Task: estimate the r2SCAN meta-GGA result for V3CAs (#63).
Answer: elastic stiffness C44 47.4 GPa, elastic stiffness C55 121 GPa and elastic stiffness C66 146 GPa

Q: What does r²SCAN+rVV10 give for In5GaCl8 (#216)?
A: The ΔHf is -1.1 eV per atom.

Task: estimate the r2SCAN meta-GGA result for Cu3MnS4 (#215).
Answer: electron band mass 3.20 mₑ

Q: What does r2SCAN meta-GGA give for La2Pt3AgSn4 (P-4m2)?
A: The mean atoms-in-molecules (AIM) charge on La is 1.62 e, the mean atoms-in-molecules (AIM) charge on Pt is -1.42 e, the mean atoms-in-molecules (AIM) charge on Ag is -0.42 e and the mean atoms-in-molecules (AIM) charge on Sn is 0.36 e.

Task: estimate the r2SCAN meta-GGA result for BaGeTeO6 (#163).
Answer: bulk modulus B0 106 GPa

Q: What does r2SCAN meta-GGA give for YPd2Ga3 (#63)?
A: The Ga 4p PDOS per atom integrated over occupied states is 2.2 and the gallium 4p band centre (filled states only, Fermi level at zero) is -3.50 eV.

Q: What does r²SCAN+rVV10 give for TlPdTe (#12)?
A: The imaginary part of the interband dielectric function at 0.5 eV is 2.7, the imaginary part of the interband dielectric function at 0.75 eV is 7.1, the imaginary part of the interband dielectric function at 1 eV is 19, the imaginary part of the interband dielectric function at 1.25 eV is 23, the imaginary part of the interband dielectric function at 1.5 eV is 21 and the imaginary part of the interband dielectric function at 2 eV is 19.

Task: estimate the r²SCAN+rVV10 result for CsTl2ZnBr5 (#140).
Answer: electric field gradient Vzz at Zn -1.44 ×10²¹ V/m², asymmetry parameter η of the Zn EFG tensor 0.00, magnitude of the Zn quadrupole coupling constant 4.24 MHz and highest NQR transition frequency for Zn 1.27 MHz

Task: estimate the r2SCAN meta-GGA result for Ta4Mn2Si5 (#72).
Answer: magnetization M 0.0 μ_B/atom

Q: What does r2SCAN meta-GGA give for Li2Ca2Si5O13 (#2)?
A: The VB1–VB2 splitting is 0.00 eV.

Task: estimate the HSE06 hybrid DFT result for Zr3SiO8 (I-42m).
Answer: computed smallest direct gap 5.86 eV and computed band gap including spin-orbit coupling 5.66 eV

Task: estimate the r2SCAN meta-GGA result for Mn2Pd5In (#55).
Answer: magnetization 0.88 T and DOS spin polarization at EF 53 %

Task: estimate the r²SCAN+rVV10 result for Y5Sb4 (#193).
Answer: Y 4d partial density of states at the Fermi level per eV per Y atom 1.08, Sb 5s partial density of states at the Fermi level per eV per Sb atom 0.010 and Sb 5p partial density of states at the Fermi level per eV per Sb atom 0.13

Task: estimate the r2SCAN meta-GGA result for Pu5Ru3 (#140).
Answer: unsigned on-site spin magnetic moment (Pu, w/ SOC) 4.50 μB and spin contribution to the total magnetic moment with SOC 24.22 μB per formula unit

Task: estimate the r²SCAN+U shifted to the HSE06 gap result for Na2Co(SeO4)2·2H2O (#2).
Answer: direct optical absorption onset E_onset at 1 μm⁻¹ 5.22 eV, computed E_onset − Eg 0.74 eV, direct optical absorption onset E_onset at 10 μm⁻¹ 5.91 eV, coefficient of direct absorption for 589 nm light 0.00 per μm and ideal solar cell efficiency for a 0.5 μm thick absorber with direct absorption only 0.0 %

Q: What does r2SCAN meta-GGA give for Au5Zn2Al2 (#12)?
A: The reflectance at a wavelength of 450 nm is 72 %, the reflectance at a wavelength of 550 nm is 72 %, the reflectance at a wavelength of 633 nm is 73 % and the reflectance at a wavelength of 650 nm is 73 %.

Q: What does r2SCAN meta-GGA give for Zr3CSbN (#164)?
A: The ΔHf is -1.2 eV per atom.

Q: What does r²SCAN+rVV10 give for Sr2GaSbTe5 (#36)?
A: The electric field gradient Vzz at Ga is -2.94 ×10²¹ V/m², the asymmetry parameter η of the Ga EFG tensor is 0.60, the magnitude of the Ga quadrupole coupling constant is 12.1 MHz, the highest NQR transition frequency for Ga is 6.43 MHz, the electric field gradient Vzz at Sb is -6.40 ×10²¹ V/m² and the asymmetry parameter η of the Sb EFG tensor is 0.17.

Task: estimate the r2SCAN meta-GGA result for Sc2MgGa3 (#69).
Answer: electronic density of states at the Fermi level N(EF) 0.46 per eV per atom

Q: What does r²SCAN+rVV10 give for C22H27Cl2NPb (#5)?
A: The electric field gradient Vzz at Cl is 8.38 ×10²¹ V/m², the asymmetry parameter η of the Cl EFG tensor is 0.15, the magnitude of the Cl quadrupole coupling constant is 16.6 MHz and the highest NQR transition frequency for Cl is 8.31 MHz.

Task: estimate the r²SCAN+rVV10 result for LaIn4SnS8 (#160).
Answer: density of states at the Fermi level with spin-orbit coupling 0.17 per eV per atom

Q: What does r2SCAN meta-GGA give for K4Cu3(HAsO4)2(AsO4)2 (#14)?
A: The splitting between the top valence band and the next same-spin band is 0.01 eV.

Q: What does r²SCAN + spin-orbit coupling give for NaZn4P3 (R-3m)?
A: The valence-band spin-splitting energy is 0.00 meV, the valence-band spin-splitting coefficient α is 0.00 eV Å, the spin splitting of the conduction band is 0.00 meV and the CB spin-splitting coefficient α is 0.00 eV Å.

Q: What does r²SCAN+rVV10 give for W3Te2S4 (P3m1)?
A: The bulk modulus is 35.5 GPa.

Task: estimate the r²SCAN+U result for Na4CoPd3O8 (#12).
Answer: electron band mass 0.92 mₑ

Q: What does r2SCAN meta-GGA give for UAsP (#129)?
A: The elastic stiffness C11 is 195 GPa, the elastic stiffness C12 is 79.6 GPa, the elastic stiffness C13 is 35.7 GPa, the elastic stiffness C33 is 137 GPa, the elastic stiffness C44 is 57.8 GPa and the elastic stiffness C66 is 86.5 GPa.

Q: What does r2SCAN meta-GGA give for WMnB2 (Amm2)?
A: The bulk modulus B0 is 277 GPa.

Q: What does HSE06 hybrid DFT give for Ca3MnCl8 (#166)?
A: The computed Eg is 5.4 eV.

Task: estimate the r²SCAN+U shifted to the HSE06 gap result for TlMgCrF6 (#46).
Answer: direct optical absorption onset E_onset at 1 μm⁻¹ 6.08 eV, computed E_onset − Eg 0.64 eV, direct optical absorption onset E_onset at 10 μm⁻¹ 7.35 eV, coefficient of direct absorption for 589 nm light 0.00 per μm and ideal solar cell efficiency for a 0.5 μm thick absorber with direct absorption only 0.0 %

Task: estimate the r2SCAN meta-GGA result for V5Mo4Co (#123).
Answer: magnetization 0.12 T and DOS spin polarization at EF 24 %

Q: What does r²SCAN + spin-orbit coupling give for AgGeTaO5 (#15)?
A: The valence-band spin-splitting energy is 0.00 meV, the valence-band spin-splitting coefficient α is 0.00 eV Å, the spin splitting of the conduction band is 0.00 meV and the CB spin-splitting coefficient α is 0.00 eV Å.

Task: estimate the r2SCAN meta-GGA result for Ba3Rh4Si16 (I4/mmm).
Answer: imaginary part of the interband dielectric function at 3 eV 14 and imaginary part of the interband dielectric function at 5 eV 8.9